## intermetallic CuAg4 [P4/nmm, No. 129]
DFT-r2SCAN results
absorption of a small sphere in water (400 to 700 nm): 45 μm²/μm³
absorption of a small sphere in water (700 to 1350 nm): 0.56 μm²/μm³

## V3Ru [Fm-3m]
DFT-r2SCAN results
absorption of a small sphere in water (400 to 700 nm): 9.2 μm²/μm³
absorption of a small sphere in water (700 to 1350 nm): 3.1 μm²/μm³

## intermetallic Sc2ZnGa9 [P4/mmm, No. 123]
DFT-r2SCAN results
absorption of a small sphere in water (400 to 700 nm): 7.2 μm²/μm³
absorption of a small sphere in water (700 to 1350 nm): 2.0 μm²/μm³

## intermetallic TaRhPdPt [I-4m2, No. 119]
DFT-r2SCAN results
absorption of a small sphere in water (400 to 700 nm): 7.7 μm²/μm³
absorption of a small sphere in water (700 to 1350 nm): 4.7 μm²/μm³

## scandium rhodium arsenide Sc6RhAs2 [P-62m, No. 189]
DFT-r2SCAN results
absorption of a small sphere in water (400 to 700 nm): 17 μm²/μm³
absorption of a small sphere in water (700 to 1350 nm): 6.0 μm²/μm³

## iridium tin arsenide IrSnAs [P21/c, No. 14]
DFT-r2SCAN results
absorption of a small sphere in water (400 to 700 nm): 10 μm²/μm³
absorption of a small sphere in water (700 to 1350 nm): 8.3 μm²/μm³

## zirconium silicide ZrSi2 [P6222, No. 180]
DFT-r2SCAN results
absorption of a small sphere in water (400 to 700 nm): 10 μm²/μm³
absorption of a small sphere in water (700 to 1350 nm): 5.5 μm²/μm³

## Ca7Bi3O2 [Cmmm]
r2SCAN+rVV10 results
absorption of a small sphere in water (400 to 700 nm): 8.4 μm²/μm³
absorption of a small sphere in water (700 to 1350 nm): 7.5 μm²/μm³

## intermetallic Ag4Au4In [I4/mmm, No. 139]
DFT-r2SCAN results
absorption of a small sphere in water (400 to 700 nm): 30 μm²/μm³
absorption of a small sphere in water (700 to 1350 nm): 1.2 μm²/μm³

## intermetallic Y4Mg3Pt2 [P2/m, No. 10]
DFT-r2SCAN results
absorption of a small sphere in water (400 to 700 nm): 23 μm²/μm³
absorption of a small sphere in water (700 to 1350 nm): 7.2 μm²/μm³

## anti-Th3P4-type La4Sb3
r2SCAN+rVV10 results
absorption of a small sphere in water (400 to 700 nm): 13 μm²/μm³
absorption of a small sphere in water (700 to 1350 nm): 10 μm²/μm³

## scandium cobalt nickel carbide ScCoNi2C [P4/mmm, No. 123]
DFT-r2SCAN results
absorption of a small sphere in water (400 to 700 nm): 14 μm²/μm³
absorption of a small sphere in water (700 to 1350 nm): 6.1 μm²/μm³

## La4AsP2Te [P2/m, No. 10]
r2SCAN+rVV10 results
absorption of a small sphere in water (400 to 700 nm): 9.5 μm²/μm³
absorption of a small sphere in water (700 to 1350 nm): 5.0 μm²/μm³

## titanium platinum aluminum nitride Ti3PtAl2N [Fd-3m, No. 227]
DFT-r2SCAN results
absorption of a small sphere in water (400 to 700 nm): 17 μm²/μm³
absorption of a small sphere in water (700 to 1350 nm): 4.9 μm²/μm³

## intermetallic DyNiGa2 [Cmcm, No. 63]
DFT-r2SCAN results
absorption of a small sphere in water (400 to 700 nm): 17 μm²/μm³
absorption of a small sphere in water (700 to 1350 nm): 4.9 μm²/μm³

## La2ZnAl [Fm-3m]
DFT-r2SCAN results
absorption of a small sphere in water (400 to 700 nm): 15 μm²/μm³
absorption of a small sphere in water (700 to 1350 nm): 4.0 μm²/μm³

## intermetallic Sc5Ru4Sn [P4/mmm, No. 123]
DFT-r2SCAN results
absorption of a small sphere in water (400 to 700 nm): 13 μm²/μm³
absorption of a small sphere in water (700 to 1350 nm): 6.8 μm²/μm³

## intermetallic Ti6TaMo2 [C2/m, No. 12]
DFT-r2SCAN results
absorption of a small sphere in water (400 to 700 nm): 12 μm²/μm³
absorption of a small sphere in water (700 to 1350 nm): 4.5 μm²/μm³

## barium rhodium phosphide BaRh3P2 [C2/m, No. 12]
DFT-r2SCAN results
absorption of a small sphere in water (400 to 700 nm): 18 μm²/μm³
absorption of a small sphere in water (700 to 1350 nm): 5.6 μm²/μm³

## Mg5Ag [P-62m]
DFT-r2SCAN results
absorption of a small sphere in water (400 to 700 nm): 5.4 μm²/μm³
absorption of a small sphere in water (700 to 1350 nm): 1.8 μm²/μm³

## intermetallic Ca2Pt2Cd [Immm, No. 71]
DFT-r2SCAN results
absorption of a small sphere in water (400 to 700 nm): 21 μm²/μm³
absorption of a small sphere in water (700 to 1350 nm): 10 μm²/μm³

## intermetallic Sc3PdAl3Sn2 [P-62m, No. 189]
DFT-r2SCAN results
absorption of a small sphere in water (400 to 700 nm): 13 μm²/μm³
absorption of a small sphere in water (700 to 1350 nm): 4.5 μm²/μm³

## intermetallic BaZnGa6 [P4/mmm, No. 123]
DFT-r2SCAN results
absorption of a small sphere in water (400 to 700 nm): 11 μm²/μm³
absorption of a small sphere in water (700 to 1350 nm): 3.8 μm²/μm³

## intermetallic La2GaAl3 [Fmmm, No. 69]
DFT-r2SCAN results
absorption of a small sphere in water (400 to 700 nm): 15 μm²/μm³
absorption of a small sphere in water (700 to 1350 nm): 5.6 μm²/μm³